{"formula": "hydroxylated monoclinic HfO2(-111), with 2.3 terminal OH and 2.3 bridging OH per nm²", "case": "reaction C4H9S* → C4H8 + S* + H* at a full inhibitor layer of butanethiol (bound by BuSH + OH* → C4H9S* + H2O; 3.8 per nm²), 1.31 nm² cell", "xc": "transition-state theory on rev-vdW-DF2//r2SCAN+rVV10", "remark": "r2SCAN+rVV10 missed its lab check on layers' densities and losses; the loss may only thin the layer; with estimated vibrations", "log10 of the net rate per site in s⁻¹ at 150 °C, ignoring competing reactions": -16.5, "log10 of the net rate per site in s⁻¹ at 250 °C, ignoring competing reactions": -10.9, "log10 of the net rate per site in s⁻¹ at 350 °C, ignoring competing reactions": -7.0, "log10 of the net rate per site in s⁻¹ at 450 °C, ignoring competing reactions": -4.2}